Computed values

ordered Si$_{0.5}$Ge$_{0.5}$O$_{2}$ in P6$_{3}$mc / DFT (PBE) / D$_{calc}$ 2.368 g/cm3 / average nearest-neighbor distance 1.636 Å / unit-cell parameter a 5.467 Å / length of lattice vector c 8.924 Å / mean interatomic distance between silicon and its 4 nearest neighbouring atoms 1.617 Å / mean interatomic distance between germanium and its 4 nearest neighbouring atoms 1.730 Å
Ag$_{4}$WO$_{4}$ in I4/mmm, (001) surface plane, 9.7 Å film / DFT (PBE) (remark: doubtful: it includes the strain energy of another functional's geometry) / γ$_{surf}$ 0.11 J m-2
ordered Sn$_{0.25}$Si$_{0.25}$Ge$_{0.5}$ in Pm, neutral point defect $\mathrm{Si_{i}}$, 24-atom cell / DFT (PBEsol) / DOS within ~0.4 eV of E$_{F}$ 0.162 states/eV per atom
BiSbSeTe$_{2}$ in P1, neutral point defect $\mathrm{V_{Bi}}$ (next to 2 Se and 4 Te), 30-atom cell / PBE+D3 / computed largest energy gap near the Fermi level 0.320 eV / computed gap between the highest occupied and lowest unoccupied levels 0.000 eV
WGeSi in Fmm2, neutral point defect $\mathrm{V_{Ge}}$ (next to 2 Ge, 3 Si and 5 W), 27-atom cell, from the pure elements / DFT (PBE) / E$_{f}$ 1.53 eV
CaAlAs in P3m1, neutral point defect $\mathrm{V_{Al}}$, 27-atom cell / LAK / DOS within ~0.4 eV of E$_{F}$ 0.154 states/eV per atom
ZnSiN$_{2}$ (zinc silicon nitride) in P3m1, (11$\bar{2}$0) surface plane, 7.6 Å film / DFT (PBEsol) / ionization potential (IP) 5.25 eV
YSc2In2N5 in I4mm / DFT (PBE) / Debye temperature from elastic constants 584.6 K
RhRu$_{2}$ in P$\bar{3}$m1, (0001) surface plane, 13.2 Å film / DFT (PBE) / workfunction 5.22 eV
CoCrCl$_{6}$, nanosheet / DFT (PBEsol) / net spin moment 0.38 μ_B/atom
ordered In$_{0.75}$Al$_{0.125}$Ga$_{0.125}$P$_{0.25}$Sb$_{0.75}$ in Imm2 / WC (remark: doubtful: it includes the strain energy of another functional's geometry) / formation energy per atom -0.10 eV atom⁻¹
rhodochrosite (MnCO3) in R-3c, Fe substituting for Mn, 1 in 8 / DFT (PBE) / unit-cell parameter a 4.796 Å / length of lattice vector c 15.71 Å / average bond length at the dopant site (6 nearest neighbors) 2.170 Å / volume change per atom -0.744 %